DFT results

alpha-alumina, N substituting for O complexed with Y substituting for Al, charge 0, spin 1/2, about C1 symmetry, nucleus: Al with 5 O at 1.86 to 2.00 Å and 1 N at 1.88 Å, 1.88 Å from the atom with the most spin | DD-PBE0 on HSE06 geometries | quadrupole coupling constant CQ(²⁷Al) -7.63 MHz | net spin within the atom's Voronoi cell -0.001 electrons
wurtzite AlN (P63mc), Mn on Al's site, charge +1, spin 3/2, about Cs symmetry, nucleus: Al with 4 N at 1.87 to 1.94 Å, 3.05 Å from the atom with the most spin, mean of 2 alike | r²SCAN on HSE06 geometries | quadrupole coupling constant CQ(²⁷Al) 5.77 MHz | net spin within the atom's Voronoi cell 0.005 electrons